At the rev-vdW-DF2 level, the band of the bend of SiH bonded to three Si (4 modes per cell) at the reacting site after the step SiH2Cl2(g) → SiH2Cl* + Cl* (at two bonded surface atoms (bare Si and bare Ge)) on otherwise H-covered Si(110) (1.3 nm² cell) (remark: not checked against measurements; the product may have lower forms) shows a surface-normal component of the infrared intensity per cell of 1.4 km/mol.

According to r2SCAN+rVV10, the band of the torsion of NH2 bonded to Si (mixed with the wag of NH2 bonded to Si; bend of NH bonded to two Si; one mode per cell) at the reacting site after the step N-HfCl(NH2)2* + NH3 → N-Hf(NH2)3* + HCl (earlier: HfCl4 binds at N-H and loses Cl as HCl, then NH3 replaces the grafted group's Cl with NH2, releasing HCl (twice)) on NH2/NH-terminated β-Si3N4(0001) (6.0 NH2 nm⁻², 6.0 NH nm⁻²) (1.5 nm² supercell) (remark: not checked against measurements; the product may have lower forms; less sure, as it couples to atoms that were held) has a surface-normal component of the infrared intensity per cell of 0.5 km/mol.

At the rev-vdW-DF2 level, the band of the Ru-C stretch of CH bonded to two C and Ru (2 modes per cell) at the reacting site before the step O-Ru(EtCp)* + N2H4 → O-Ru(NHNH2)* + EtCpH (earlier: Ru(EtCp)(dmpd) binds at O-H and loses dmpd as Hdmpd; dmpd = 2,4-dimethylpentadienyl) on α-cristobalite SiO2(101) surface with 4.9 single silanol groups per nm² (1.6 nm² supercell) (remark: not checked against measurements; less sure, as it couples to atoms that were held) shows a surface-normal component of the infrared intensity per cell of 7.7 km/mol.

At the rev-vdW-DF2 level, the band of the Hf-O stretch of OH bonded to Hf (mixed with the motion of the slab's own bonds; torsion of OH bonded to Hf; one mode per cell) at the reacting site before the step O-H* + ZrCl4 → O-ZrCl3* + HCl on hydroxyl-terminated monoclinic HfO2(-111) with 2.3 terminal and 2.3 bridged OH per nm² (1.3 nm² supercell) (remark: not checked against measurements; less sure, as it couples to atoms that were held) shows a surface-normal component of the infrared intensity per cell of 14 km/mol.

According to PBEsol, the band of the rock of CH3 bonded to C (mixed with the C-C stretch of CH3 bonded to C; the 3rd highest in wavenumber of 3 such; 2 modes per cell) at the reacting site before the step O-SiH2(NHtBu)* + H2O → O-SiH2(OH)* + tBuNH2 (earlier: SiH2(NHtBu)2 binds at O-H and loses NHtBu as tBuNH2) on OH-terminated amorphous InGaZnO4 (6.9 OH nm⁻²) (1.2 nm² supercell) (remark: not checked against measurements; one small patch, and a learned potential made the glass; rough, from few k-points) has an infrared band strength per cell, summed over the two in-plane axes of 6.8 km/mol.